| crystal | space group | system | theory | remark | result |
|---|---|---|---|---|---|
| PbBi₂Te₄ (lead bismuth telluride) | C2/c | (100) face | r2SCAN+rVV10 | may be polar | surface energy 0.49 J m-2 |
| IrPS | Pca2₁ | temperature: 300 | DFT (r2SCAN) | - | c-axis lattice thermal conductivity at 300 K from the Boltzmann transport equation with r2SCAN 53.52 W/m·K |
| Cd₄SnGe₂SiAs₈ | P4̄ | - | r2SCAN+rVV10 | - | heat of formation -0.15 eV/atom |
| CuHf2S4 | Fd-3m | - | DFT (r2SCAN) | - | mean atomic volume 19.6 Å³/atom |
| Cs3Bi2NbV2O12 | Cc | - | G0W0 from r2SCAN (with r2SCAN's spin-orbit coupling added) | - | calculated lowest direct energy gap at the G0W0 level including spin–orbit interaction 5.02 eV; calculated minimum direct gap minus fundamental gap from G0W0 with spin-orbit coupling 0.02 eV |
| Cr4Ga | R-3m | temperature: 300 | DFT (r2SCAN) | - | four-phonon contribution to the total scattering rate of heat-carrying phonons at 300 K (BTE, r2SCAN) 6.0 %; Λ at κ_cum/κ_L = 0.5 (r2SCAN phonon BTE, 300 K) 42.2 nm |
| SnPo | Fm3̄m | - | hybrid DFT (HSE06) | - | calculated VBM–CBM gap 0.00 eV |
| Zn₂AsBr | I4̄2d | (101) face | r2SCAN+rVV10 | - | surface energy 0.43 J m-2 |
| Cr2RuB12 | Pnnm | - | DFT (r2SCAN) | - | largest local moment 0.59 μ_B; net magnetization 0.00 T; spin polarization ratio at the Fermi energy (absolute value) 0.00 %; ferromagnetic stabilization energy relative to the lowest competing magnetic order -20 meV per magnetic atom |
| intermetallic LiLaSn | F4̄3m | - | DFT (r2SCAN) | - | heat of formation -0.63 eV/atom |
| AgCu₂TaSe₄ (silver copper tantalum selenide) | P4̄2m | wavelength: 193 | HSE06 with independent particles, at long wavelengths | - | independent-particle refractive index n(λ → ∞) from the HSE06 band structure 2.52; static-limit birefringence Δn(0) at the HSE06 independent-particle level 0.073 |
| Lu₃Au₃Sb₄ (lutetium gold antimonide) | I4̄3d | temperature: 300 | r2SCAN+rVV10 | - | c-axis lattice thermal conductivity at 300 K from the Boltzmann transport equation with r2SCAN 1.19 W/m·K |